Mo(NH2)Cl2_ads → MoCl2_ads + NH2_ads on Mo2N(001) (β phase, Mo/N surface termination) | harmonic transition-state theory on rev-vdW-DF2 (remark: this method missed its lab check on barriers) | log10(k_1/s⁻¹), forward step, T = 200 °C 5.7 | log10(k_1/s⁻¹), forward step, T = 300 °C 7.0 | log10(k_1/s⁻¹), forward step, T = 400 °C 7.9 | 300 °C reverse rate constant per site at unit coverages, log10(k/s⁻¹) 8.4
a-InGaZnO (In:Ga:Zn = 2:1:1), H atom (neighbours Zn at 1.67 Å (which has 3 O), In at 1.83 Å (4 O); nearest O at 2.32 and 2.72 Å) at an O vacancy holding one H (charge 0; as H on metal; the missing O was bonded to 3 In and 1 Zn; nearest metals Ga at 1.7 Å, In at 1.8 Å, In at 2.3 Å, Zn at 2.9 Å and In at 3.6 Å) | HSE06 on r2SCAN geometries (remark: a learned potential made the glass; this form is never the stable one in HSE06) | site-projected s spin magnetisation (PAW sphere) 0.002 electrons
aqueous-phase Si–O bond cleavage by H2O in a Si(CH3)3-OSiH3 cluster model of low-k organosilicate glass, direct reaction in pure water with 3 more waters included explicitly, no intermediate adduct | PBE0-D3(BJ)/SMD//B3LYP-D4 (remark: this method missed its lab check; the change with temperature is unreliable) | log10 k (Eyring, per bond, k in s⁻¹, 80 °C, pure water) -10.2 | log10 k (Eyring, per bond, k in s⁻¹, 160 °C, pure water) -7.5
Mo(110) with 5.4×10¹⁴ Cl/cm² on its terrace, etch step *MoOCl2 + *Cl → MoOCl3(g) (the Mo is an adatom, and takes Cl from the terrace), 1.12 nm² surface cell | rev-vdW-DF2//r2SCAN+rVV10 (remark: not checked against measurements; the open-shell product is less sure; the saddle may be that of another motion) | overall energy barrier, desorption included (largest energy rise from any state to any later state) 4.68 eV
gas-phase reaction SiBr2I2 → SiBr2 + I2 | transition-state theory on r2SCAN-D4//PBE0-D3(BJ) with Lindemann falloff (remark: the same calculation in ωB97M-V missed its lab check on main-group rates; the saddle lies below the separated products) | log10 of the first-order rate constant in s⁻¹ at 300 °C under 100 Pa of N2 -11.5
melt-quenched amorphous InGaZnO4 (quench rate 3 K/ps), Ga atom (neighbours O at 1.81, 1.83 and 1.89 Å; H at 1.67 Å; nearest metal Zn at 3.01 Å; 1.67 Å from the defect) at an O vacancy holding two H (charge +2; as one H on metal and a hydroxyl; the missing O was bonded to 2 In and 1 Ga; nearest metals Ga at 1.9 Å, In at 2.0 Å, In at 2.3 Å, Ga at 3.3 Å and Zn at 3.6 Å) | HSE06 ΔSCF on r2SCAN geometries (remark: not checked against measurements; a learned potential made the glass; without the cell's charged background, about 0.2 eV higher per unit of positive charge) | Ga 2p chemical shift in binding energy, referenced to the average of all Ga sites in the defect-free film 0.22 eV
amorphous Ga2O3, Ga atom (with a share of the trapped electrons; neighbours O at 1.87, 1.90 and 1.94 Å; nearest metal Ga at 2.39 Å; 4.55 Å from the defect) at interstitial H (charge -1; as a hydroxyl; nearest metals Ga at 2.5 Å, Ga at 2.5 Å, Ga at 2.8 Å, Ga at 3.0 Å and Ga at 3.0 Å) | HSE06 on r2SCAN geometries (remark: such values missed their lab check; a learned potential made the glass; metals trap two of the electrons, and in HSE06 such forms are almost never as stable as charge +1; includes a lasting rearrangement of the glass) | C_Q(⁷¹Ga) 16.2 MHz | electric field gradient asymmetry parameter 0.51
amorphous In-Ga-Zn oxide (In:Ga:Zn = 1:1:4), O atom (bonded to 1 In, 1 Ga and 1 Zn; 3.34 Å from the defect) at an O vacancy holding one H (charge +1; as H on metal; the missing O was bonded to 1 In and 2 Zn; nearest metals Zn at 1.8 Å, In at 2.0 Å, Zn at 3.0 Å, Zn at 3.1 Å and Ga at 3.1 Å) | r²SCAN (remark: such values missed their lab check; a learned potential made the glass) | ¹⁷O quadrupole coupling constant (C_Q) 4.78 MHz | electric field gradient asymmetry parameter 0.41
Si(100)-(2×1):F with one F on each dimer atom, etch step (*Ge)2SiF2 + F(g) → (*Ge)SiF3 + *Ge• (F• breaking the Si-Ge back bond, from the Si side; once the site has reacted with 1 F2; Ge in place of two of the site's Si neighbours), 1.18 nm² surface cell | r2SCAN+rVV10 (remark: not checked against measurements; the path was followed in a higher electronic state) | E(product) − E(separated reactants) -4.22 eV
T-phase (P42/nmc) Hf0.5Zr0.5O2 (112) film with 8 layers of metal ions and vacuum on both sides, indexed on a 3.6 × 3.6 × 5.2 Å cell, Hf and Zr in alternate planes, with 1 × (3 O replaced by 2 N) on each face per 37 Å² cell | r2SCAN+rVV10 (remark: not checked against measurements; it may have no barrier to the lower form; only metastable) | interlayer separation Δz between cation planes 7 and 8 (plane 1 on the higher-vacuum-level side) 1.423 Å
a-InGaZnO (In:Ga:Zn = 1:3:6), O atom (bonded to 1 In, 1 Ga and 2 Zn at 1.93 to 2.12 Å), non-defective cell, melt-quench realization 4 | r2SCAN with semicore states (remark: such values missed their lab check; a learned potential made the glass) | ¹⁷O quadrupole coupling constant (C_Q) -1.71 MHz
MoOCl4 adsorbed on TiN(111), with a full layer of NH in the places of the next N, coverage 1.08 per nm², intact | vdW-DF2 (remark: not checked against measurements; an idealized termination) | binding energy to the surface (negative if bound) -2.50 eV